First-principles data

| compound | symmetry | case | theory | remark | change in cell volume [%] |
|---|---|---|---|---|---|
| AlB2N3 | P63mc | at 8 GPa | DFT-r2SCAN | - | -2.563 |
| TaV2MoO6 | R3 | at 2.5 GPa | DFT-r2SCAN | doubtful | -1.302 |
| Al3In3Sb2As4 | No. 156 | at p = 1 GPa | DFT-HSE06 | - | -1.605 |
| Ca3SSe2 | No. 164 | at p = 2 GPa | DFT-r2SCAN | - | -3.326 |
| GaAlN2 | R-3m | at 16 GPa | DFT-r2SCAN | - | -5.326 |
| Ag2MgSiS4 | No. 121 | at p = 4 GPa | DFT-r2SCAN | - | -5.347 |
| SnGeSeTe | No. 99 | at p = 3 GPa | DFT-PBEsol | - | -5.860 |
| BeZn2Te3 | P3m1 | at 1.5 GPa | DFT-HSE06 | - | -2.725 |
| MgSiO3 | No. 161 | at p = 4.5 GPa | DFT-r2SCAN | - | -1.757 |
| SnIn | No. 123 | at p = 2 GPa | DFT-PBEsol | - | -3.598 |
| β-Ge3N4 | No. 176 | at p = 5 GPa | DFT-r2SCAN | - | -2.372 |
| ordered Sn0.5Ge0.5 | No. 164 | at p = 4 GPa | DFT-r2SCAN | - | -6.713 |